DFT results

Within PBEsol+DMFT, trigonal Ti₂MoS₂Se₄ [P3m1] is found to have a largest long-lived d-shell local moment in the paramagnetic state of 0.036 μ_B and a max. instantaneous d moment of 1.760 μ_B.
monoclinic Mg₂Nb₃O₈ [C2/m] was studied in PBEsol+DMFT, where its largest long-lived d-shell local moment in the paramagnetic state equals 0.341 μ_B, its max. instantaneous d moment equals 1.442 μ_B and its mass enhancement m*/m equals 1.341.